Computed values

compound & space group & case & measured & functional & remark & result \\
\hline
cesium magnesium telluride Cs$_2$Mg$_3$Te$_4$ & Ibam & - & - & HSE06 hybrid DFT & - & HSE06 integrated intensity of the strongest infrared band 563 km/mol per formula unit; volume-normalized sum of all IR mode intensities calculated with HSE06 4.44 km/mol per Å³; HSE06 IR intensity ratio I$_{max}$/ΣI 36 %; HSE06 maximum zone-center phonon frequency without the non-analytical term correction 303 cm^-1 \\
CdSiAsP & Cc & - & - & HSE06 with spin-orbit coupling & - & difference between the direct and fundamental band gaps (HSE06+SOC) 0.00 eV; HSE06 energy gap without minus with spin-orbit interaction 0.02 eV \\
AlSiTe & R-3m & - & - & Boltzmann equation in r²SCAN+rVV10 & - & r2SCAN BTE coherent share of κ$_{lat}$ at 300 K 0.20 %; max/min LTC anisotropy at 300 K (DFT-r2SCAN + BTE) 14.33; lowest principal lattice thermal conductivity at 300 K from the phonon Boltzmann equation with r2SCAN force constants 2.20 W/(m K); mean phonon Γ/ω at 300 K (r2SCAN BTE) 0.48 %; orientation-averaged phonon thermal conductivity at 300 K from r²SCAN Boltzmann transport calculations 21.70 W/(m K) \\
Mg5Ag & Amm2 & - & - & phonons alone in r²SCAN, at 300 K & - & electronic mean free path ℓ at T = 300 K from r²SCAN, with any spin–orbit coupling correction included 27.0 nm; ρ$_{ph}$(300 K) from r2SCAN with any SOC correction 5.35 μΩ·cm \\
LiNbO3-type ZnSnO3 & R3c & - & - & r2SCAN meta-GGA & - & ΔH$_f$ -1.74 eV per atom \\
Zn2Si2SbAs3 & C2 & - & - & Boltzmann equation in r²SCAN+rVV10 & - & r2SCAN BTE coherent share of κ$_{lat}$ at 300 K 0.42 %; max/min LTC anisotropy at 300 K (DFT-r2SCAN + BTE) 1.11; lowest principal lattice thermal conductivity at 300 K from the phonon Boltzmann equation with r2SCAN force constants 16.42 W/(m K); mean phonon Γ/ω at 300 K (r2SCAN BTE) 0.53 %; orientation-averaged phonon thermal conductivity at 300 K from r²SCAN Boltzmann transport calculations 17.11 W/(m K) \\
titanium aluminum antimonide Ti$_5$AlSb$_2$ & I4/mcm & - & - & r2SCAN meta-GGA & - & compression modulus 125 GPa \\
iron gallium boride Fe$_6$Ga$_2$B & P$\bar{6}$2m & - & - & Meep, on r²SCAN & - & WGP ER (λ = 365 nm) 27.6 dB; wire grid polarizer transmission (365 nm) 66 % \\
lithium tin selenide Li$_2$SnSe$_3$ & Cc & (010) surface & - & r²SCAN+rVV10 & - & surface energy σ 0.51 J/m² \\
Mg$_2$Cd$_2$Te$_3$Se & C2 & - & - & DD-r²SCANH with spin-orbit coupling & - & calculated energy gap 2.64 eV \\
(102)-oriented AgGaSeS surface & I2$_1$2$_1$2$_1$ & - & - & r2SCAN meta-GGA & - & surface energy σ 0.43 J/m² \\
NiAu$_2$GeO$_4$ & P2/m & - & - & Boltzmann equation in r²SCAN+U & - & relative contribution of phonon coherences to the lattice thermal conductivity at 300 K (BTE, r2SCAN+U) 0.97 %; average frequency-normalised phonon broadening at 300 K at the r2SCAN+U level 1.1 % \\
PZT 25/75 (Pb$_4$ZrTi$_3$O$_{12}$) & I4mm & - & - & r²SCANh & - & ion-clamped dielectric constant 5.58; lowest zone-center optical phonon frequency 50 cm^-1; highest Γ-point phonon frequency including LO–TO splitting 858 cm^-1 \\
TiSi2O6 & C2/c & - & - & r2SCAN meta-GGA & - & highest principal lattice thermal conductivity (LTC) at 300 K from an r2SCAN phonon BTE calculation 14.06 W/(m K) \\
ZnHfO3 & R-3 & (0001) surface & - & r2SCAN meta-GGA & - & VBM depth below vacuum 6.70 eV \\
bismuth manganese scandium oxide Bi$_2$MnScO$_6$ & C2/c & (110) surface & - & r2SCAN meta-GGA & may be polar & surface energy σ 0.99 J/m² \\
olivine Mn$_2$GeS$_4$ & - & - & - & r2SCAN meta-GGA & - & compression modulus 60 GPa \\
Ga$_2$SiS & I$\bar{4}$2d & - & - & HSE06 hybrid DFT & - & ΔH$_f$ -0.32 eV per atom \\
erbium yttrium aluminum oxide ErYAl$_2$O$_6$ & Pmc2$_1$ & - & - & HSE06 hybrid DFT & - & aa component of the lattice thermal conductivity tensor at 300 K (phonon Boltzmann equation, DFT-HSE06) 9.05 W/(m K); κ$_L$ along b at 300 K (BTE, HSE06) 9.37 W/(m K); lattice part of the thermal conductivity parallel to c at 300 K (Boltzmann transport theory, HSE06 hybrid DFT) 8.14 W/(m K); phonon mean free path at 50% cumulative lattice thermal conductivity at 300 K (BTE, HSE06) 84.9 nm; average isotopically pure lattice thermal conductivity at 300 K (BTE, HSE06) 8.91 W/(m K); relative contribution of four-phonon processes to the scattering of heat-carrying modes at 300 K, from the Boltzmann transport equation with HSE06 4.1 % \\
Ho-Pd-Be compound Ho$_2$Pd$_6$Be & Fm$\bar{3}$m & - & - & r2SCAN meta-GGA & - & volume per atom 16.1 A^3/atom \\
Y2Be2SiO7 & P-421m & - & density = 4280 kg/m³ & r2SCAN meta-GGA & - & crystal density 4.42 g/cm3; formation energy with respect to competing phases -18 meV/atom; energy of cohesion 6.81 eV per atom \\
copper iron oxide CuFeO$_3$ & Cmmm & - & - & r²SCAN+U & - & compression modulus 174 GPa \\
samarium manganese gallium sulfide Sm$_3$MnGaS$_7$ & P6$_3$ & - & - & r2SCAN meta-GGA & 4f moments left out & maximum magnetic moment on an individual atom 4.21 μ_B; magnetisation μ$_{0M}$ 0.00 T; E(lowest non-FM order) − E(FM) -91 meV per magnetic atom \\
La3SiN4F & Pnma & - & - & Meep, on r²SCAN with the gap of HSE06 & - & WGP ER (λ = 193 nm) 38.3 dB; wire grid polarizer transmission (193 nm) 25 % \\